crystal & theory & remark & jump rate per path in the next-easiest direction after the easiest at 25 °C [s⁻¹] & jump rate per path in the next-easiest direction after the easiest at 100 °C [s⁻¹] & jump rate per path in the next-easiest direction after the easiest at 250 °C [s⁻¹] & jump rate per path in the next-easiest direction after the easiest at 400 °C [s⁻¹] \\
\hline
a single Y adatom on W(100) & transition-state theory on PBEsol with r2SCAN+rVV10's prefactor & the same calculation in r2SCAN+rVV10 missed its lab check on barriers & 3.9e-07 & 0.0024 & 51 & 13000 \\
single rhodium atom on the (211) face of molybdenum & transition-state theory on PBEsol with r2SCAN+rVV10's prefactor & the same calculation in r2SCAN+rVV10 missed its lab check on barriers & 1.2e-16 & 5.1e-11 & 0.00014 & 0.51 \\
a single V adatom on bare GaN(10-10) & transition-state theory on HSE06//r2SCAN+rVV10 with r2SCAN+rVV10's prefactor & the same calculation in r2SCAN+rVV10 missed its lab check on barriers; the adatom is metastable, as it's lower once it enters or rearranges the surface; assumes that the spin changes freely along the path; functionals disagree on its spin & 6.1e-19 & 1.3e-12 & 2.1e-05 & 0.21 \\